DFT results

With HSE06 ΔSCF on r²SCAN+rVV10 geometries, we obtain for an O atom (in ClMoO2; bonded to Mo, and to Y of the surface; one of 2 alike) of the adsorbed product of the step O-H* + MoO2Cl2 → O-MoO2Cl* + HCl on OH-terminated bixbyite Y2O3(111) with a bridging OH density of 3.1 nm⁻² (coverage 0.52 per nm²) (remark: not checked against measurements; the product may have lower forms; less sure, as electrons probably drifted into a level that the hole pulls down) an O 1s core-level shift with respect to Mo-bound O in gaseous MoO2Cl2 of -2.59 eV.
Calculations on the point defect Si_Zn in wurtzite ZnO (charge +2, atom: O with 1 Si at 1.66 Å and 3 Zn at 2.14 to 2.15 Å, 1.7 Å from the defect) with PBEsol ΔSCF on r²SCAN geometries (remark: such values missed their lab check) yield a ΔBE(O 1s) vs. defect-free bulk of 1.91 eV.
With PBEsol ΔSCF on HSE06 geometries, we obtain for an O atom (bonded to 2 Si at 1.65 to 1.68 Å and 1 Hf at 2.25 Å; 0.6 Å into the amorphous SiO2 from the interface) in a stack of model 2 of an amorphous HfO2 film on amorphous SiO2 (remark: atoms' shifts narrowly missed their lab check; one small model of the interface; includes this model's interface dipole) an oxygen 1s binding energy minus its average over the interior of the amorphous HfO2 layer of 2.26 eV, an O 1s binding-energy shift in the initial-state approximation, referenced to the mean line inside the amorphous HfO2 layer of 1.14 eV and a final-state term of ΔE_B(O 1s) relative to the mean line inside the a-HfO2 of 1.12 eV.
Calculations on an O atom (bonded to 2 Si at 1.64 to 1.66 Å with an angle of 145°; 1.7 Å from the defect's centre; 0.1 Å into the Si from the Si/SiO2 interface at the channel's upper face) at a Si dangling bond (backed by two Si and one O) (charge 0; spin moment 1 μB; 0.5 Å into the Si from the Si/SiO2 interface at the channel's upper face) in a stack of La-incorporated HfO2/SiO2 on Si(001) with r²SCAN ΔSCF on HSE06 geometries (remark: atoms' shifts narrowly missed their lab check; one small model of the interface; the mean of any spin-split line; includes this model's interface dipole) yield a shift in the oxygen 1s binding energy from its average in the interior of the amorphous SiO2 on the channel's upper face in the structure without the defect of -1.21 eV.
Calculations on an O atom (neighbours Zn at 1.87 Å (which has 4 O), Ga at 1.93 Å (5 O), In at 2.09 Å (5 O)) in amorphous InGaZnO4 quenched at 3 K/ps (defect-free, quenched sample 5) with LAK ΔSCF on r²SCAN geometries (remark: not checked against measurements; a learned potential made the glass) yield an E_B(O 1s) − ⟨E_B(O 1s, defect-free film)⟩ of -0.36 eV.
Calculations on an O atom (in OH; bonded to H, and to Ir of the surface) of reacted acetic acid (split into C2H3O (on Ir and O) and OH (on Ir)) on O-covered Ir(111) (0.25 ML, fcc sites, 2×2) (coverage 0.98 per nm²) with r²SCAN ΔSCF on r²SCAN+rVV10 geometries (remark: not checked against measurements; other products may be lower) yield a ΔBE(O 1s) vs. O bonded to H and C in AcOH(g), bare-surface work function added of -4.89 eV, an initial-state part of the O 1s shift (relative to O bonded to H and C in gaseous AcOH, after adding the adsorbate-free surface's work function) of -0.52 eV and a final-state (screening) part of the O 1s shift (relative to O bonded to H and C in gaseous AcOH, after adding the adsorbate-free surface's work function) of -4.37 eV.
Calculations on the point defect Zn_Hf in ZrHfO4 (#7) (polar orthorhombic phase, Hf and Zr in alternate (001) planes, charge -2, atom: O with 1 Zn at 2.10 Å, 2 Zr at 2.13 to 2.22 Å and 1 Hf at 2.21 Å, 2.1 Å from the defect) with HSE06 ΔSCF on r²SCAN geometries (remark: such values missed their lab check) yield a ΔE_B(O 1s) relative to the same site in the perfect lattice of -0.72 eV and an O 1s core-level shift with respect to the site-averaged pristine bulk value of -0.49 eV.
With PBEsol ΔSCF on HSE06 geometries, we obtain for an O atom (bonded to 1 Si at 1.61 Å and 1 Al at 1.74 Å with an angle of 132°; 5.3 Å from the defect's centre; 0.5 Å into the amorphous Al2O3 from the interface) at an O vacancy (charge 0; 0.6 Å into the amorphous Al2O3 from the interface) in a stack of all-amorphous Al2O3-on-SiO2 stack (remark: atoms' shifts narrowly missed their lab check; one small model of the interface) a change in the same atom's O 1s binding energy on introducing the defect of 0.00 eV, an initial-state component of the O 1s CLS vs. the same atom in the defect-free cell of 0.00 eV and an O 1s chemical shift due to final-state effects, relative to the same atom in the defect-free system of 0.00 eV.
Calculations on an O atom (in ClMoO2; bonded to Mo) of the adsorbed product of the step MoO2Cl2 → MoO2Cl* + Cl* on bare (110) surface of rutile TiO2 (coverage 0.87 per nm²) with PBEsol ΔSCF on r²SCAN+rVV10 geometries (remark: not checked against measurements; the product may have lower forms) yield an O 1s core-level shift with respect to Mo-bound O in gaseous MoO2Cl2 of -1.77 eV.
Calculations on the V_O-Hf_Si complex in α-quartz SiO2 (#154) (charge 0, atom: O with 1 Si at 1.61 Å and 1 Hf at 1.90 Å, 1.9 Å from the defect) with HSE06 ΔSCF on r²SCAN geometries (remark: such values missed their lab check) yield a ΔBE(O 1s) vs. defect-free bulk of -0.74 eV.
With HSE06 ΔSCF on r²SCAN geometries, we obtain for the point defect Rh_Hf in monoclinic HfO2 (#14) (charge -1, atom: O with 3 Hf at 2.06 to 2.11 Å, 2.8 Å from the defect) (remark: such values missed their lab check) a ΔE_B(O 1s) relative to the same site in the perfect lattice of -0.95 eV and an O 1s core-level shift with respect to the site-averaged pristine bulk value of -0.69 eV.
Calculations on an O atom (neighbours Ga at 1.82 Å (which has 4 O), In at 2.09 Å (6 O), In at 2.18 Å (5 O); 2.33 Å from the defect) at interstitial H (charge -1; as H on metal; nearest metals Zn at 1.6 Å, In at 1.9 Å, Ga at 2.8 Å, In at 2.9 Å and In at 2.9 Å) in amorphous In-Ga-Zn oxide (In:Ga:Zn = 1:2:1) with r²SCAN ΔSCF (remark: not checked against measurements; a learned potential made the glass; usually not the lowest form at this charge; without the cell's charged background, about 0.2 eV higher per unit of positive charge) yield an E_B(O 1s) − ⟨E_B(O 1s, defect-free film)⟩ of -0.57 eV.